Computed values

At the r2SCAN ΔSCF on HSE06 geometries level, a Si atom (bonded to 4 Si at 2.31 to 2.35 Å; 4.0 Å from the defect's centre; 4.2 Å into the Si from the interface) at a Si vacancy (charge 0; 0.9 Å into the Si from the interface) in a stack of SiO2 on Si(111) (remark: atoms' shifts narrowly missed their lab check; one small model of the interface; the frozen core made Si's shifts 12% too large in test molecules) shows a XPS binding-energy shift of Si 2p from the same atom's defect-free value of -0.16 eV.